First-principles data

- cubic Ag₇Rh (Fm3̄m), neutral Va_Ag (next to 12 Ag), 32-atom host supercell, Ag-rich regime: hybrid DFT (HSE06) (remark: doubtful: it includes the strain energy of another functional's geometry) E_f 0.74 eV
- tetragonal Ag₄Sr (I4/mmm), neutral Va_Ag (5-fold site), 25-atom host supercell, Ag-rich regime: DFT (r2SCAN) E_f 0.57 eV
- cubic Pd₇La (Fm3̄m), neutral Va_La, 32-atom host supercell, Pd-rich regime: PET-OMat-S (machine-learned potential) E_f 1.25 eV
- hexagonal CuPtBa₂Sb₂ (P6̄m2), neutral Va_Cu, 24-atom simulation cell, with respect to the elemental phases: hybrid DFT (HSE06) (remark: doubtful: it includes the strain energy of another functional's geometry) E_f 1.00 eV
- Ga3AlN2Sb2 (P1), neutral Sb vacancy (next to 2 Al, 2 Ga and 4 Sb), 32-atom cell, from the pure elements: DFT-PBEsol E_f 0.85 eV
- orthorhombic Cd₄SSeTe₂ (Pmm2), neutral Va_S, 32-atom simulation cell, with respect to the elemental phases: PET-OMat-S+D3(BJ) (machine-learned potential) E_f 2.70 eV
- tetragonal Cu₂CaSb₂O₄Se₂ (I4/mmm), neutral Cu_Sb, 44-atom simulation cell, with respect to the elemental phases: HSE06+D3(BJ) (remark: doubtful: it includes the strain energy of another functional's geometry) E_f 3.71 eV
- Sn₂S₃Te, neutral Va_Sn (next to 5 S and 1 Te) in a sheet, 36-atom simulation cell, with respect to the elemental phases: DFT (r2SCAN) E_f 2.35 eV
- orthorhombic NbTa₃P₄ (Pmm2), neutral Va_P (site 2 of 4), 32-atom simulation cell, with respect to the elemental phases: GAM (remark: doubtful: it includes the strain energy of another functional's geometry) E_f 4.09 eV
- orthorhombic Sn₂GeSiO₈ (Imm2), neutral Fᵢ, 36-atom simulation cell, with respect to the elemental phases: hybrid DFT (HSE06) E_f 1.80 eV
- Mg3Y3AgZn2 (P31m), neutral Y vacancy, 27-atom cell, from the pure elements: hybrid DFT (HSE06) (remark: doubtful: it includes the strain energy of another functional's geometry) E_f 2.73 eV
- BeO (Pm-3n), neutral Be vacancy, 48-atom cell, O-rich: hybrid DFT (HSE06) E_f 3.38 eV
- tetragonal Pt₂BaAs₂ (I4/mmm), neutral Pt_As (6-fold site), 30-atom simulation cell, with respect to the elemental phases: DFT-PBEsol E_f 1.20 eV
- cubic ZnMg₃O₄ (P4̄3m), neutral Va_Zn, 32-atom simulation cell, with respect to the elemental phases: MACE-MPA-0+D3(BJ) (machine-learned potential) E_f 4.92 eV
- monoclinic Al₂Ga₆P₅As₃ (Pm), neutral Va_Ga (site 3 of 6), 32-atom simulation cell, with respect to the elemental phases: DFT (LDA) (remark: doubtful: it includes the strain energy of another functional's geometry) E_f 3.55 eV
- hexagonal Ta₂Ti₃Ge₃ (P6₃/mcm), neutral Va_Ti, 32-atom simulation cell, with respect to the elemental phases: DFT (r2SCAN) E_f 2.58 eV
- monoclinic Zn₃Cd₂S₃Se₂ (Cm), neutral Va_S (next to 1 Cd and 3 Zn), 30-atom simulation cell, with respect to the elemental phases: optB88-vdW (remark: doubtful: it includes the strain energy of another functional's geometry) E_f 3.18 eV
- rhombohedral Al₈Ca₃Ba (R3m), neutral Va_Al (site 3 of 4), 48-atom simulation cell, with respect to the elemental phases: optB88-vdW (remark: doubtful: it includes the strain energy of another functional's geometry) E_f 1.24 eV
- monoclinic Ga₆Cu₆Zr (C2/m), neutral Cu_Ga (site 3 of 3), 26-atom simulation cell, with respect to the elemental phases: DFT (r2SCAN) E_f 0.44 eV
- orthorhombic IrWHf₂O₈ (Cmm2), neutral Va_Hf (site 1 of 2), 24-atom simulation cell, with respect to the elemental phases: optPBE-vdW (remark: doubtful: it includes the strain energy of another functional's geometry) E_f 9.00 eV
- monoclinic GaIn₆NAs₆ (Cm), neutral In_As (site 3 of 6), 42-atom simulation cell, with respect to the elemental phases: r2SCAN+D4 E_f 2.35 eV
- monoclinic KTaO₃ (potassium tantalate) (C2/c), neutral Va_Ta (4-fold site), 40-atom simulation cell, with respect to the elemental phases: r2SCAN+rVV10 E_f 12.26 eV
- La2OS2 (Ibam), neutral La interstitial, 30-atom cell, from the pure elements: MACE-MPA-0 (machine-learned potential) E_f 3.13 eV
- Sc2HfPt9 (P4/mmm), neutral Hf-on-Sc antisite, 24-atom cell, from the pure elements: PET-MAD-S 1.6 (machine-learned potential) E_f -0.13 eV